crystal; space group; system; functional; remark; result
C17H16N2; P-1; self-trapped hole; r2SCAN+rVV10; -; "energy gain of the trapped state over the delocalized state 0.18 eV; level energy relative to the VBM (E − E_VBM) 0.50 eV; energy cost of the lattice distortion 0.32 eV"
TiTlLi3S4; P-43m, no. 215; hole self-trapping; r2SCAN+rVV10; -; "energy gain of the trapped state over the delocalized state 0.55 eV; level energy relative to the VBM (E − E_VBM) 1.19 eV; energy cost of the lattice distortion 0.64 eV"
In2TeO6; P321, no. 150; electron self-trapping; r2SCAN; no self-trapped carrier was found; energy gain of the trapped state over the delocalized state 0.00 eV
baghdadite (ZrCa3Si2O9); -; electron self-trapping; r2SCAN; -; "energy gain of the trapped state over the delocalized state 1.03 eV; depth of the level below the bottom of the conduction band 2.24 eV; energy cost of the lattice distortion 1.21 eV"
fergusonite NbYO4; -; electron self-trapping; r2SCAN; -; "energy gain of the trapped state over the delocalized state 0.65 eV; depth of the level below the bottom of the conduction band 1.60 eV; energy cost of the lattice distortion 0.95 eV; hopping barrier 0.22 eV"
SnCdCu2Se2S2; C2, no. 5; hole self-trapping; r2SCAN; no self-trapped carrier was found; energy gain of the trapped state over the delocalized state 0.00 eV
orthorhombic BaGeO3; -; electron self-trapping; r2SCAN; -; "energy gain of the trapped state over the delocalized state 0.24 eV; depth of the level below the bottom of the conduction band 2.56 eV; energy cost of the lattice distortion 2.32 eV; hopping barrier 0.24 eV"
Mg2GeO4; Imma, no. 74; hole self-trapping; r2SCAN; -; "energy gain of the trapped state over the delocalized state 0.80 eV; level energy relative to the VBM (E − E_VBM) 2.06 eV; energy cost of the lattice distortion 1.26 eV; hopping barrier 0.07 eV"
V2SrO6; C2/m, no. 12; hole self-trapping; r2SCAN; The perfect crystal gains by a distortion that a defect or a carrier set off in another calculation, so it is probably unstable at 0 K, and these numbers are for the undistorted form; "energy gain of the trapped state over the delocalized state 0.70 eV; level energy relative to the VBM (E − E_VBM) 1.97 eV; energy cost of the lattice distortion 1.22 eV"
CaP; P-62m, no. 189; hole self-trapping; r2SCAN; no self-trapped carrier was found; energy gain of the trapped state over the delocalized state 0.00 eV
Mg2SnS4; Pnma; self-trapped electron; r2SCAN; -; "energy gain of the trapped state over the delocalized state 0.33 eV; depth of the level below the bottom of the conduction band 1.14 eV; energy cost of the lattice distortion 0.81 eV; hopping barrier 0.24 eV"
Ti2Tb2O5S2; I4/mmm, no. 139; electron self-trapping; r2SCAN; no self-trapped carrier was found; energy gain of the trapped state over the delocalized state 0.00 eV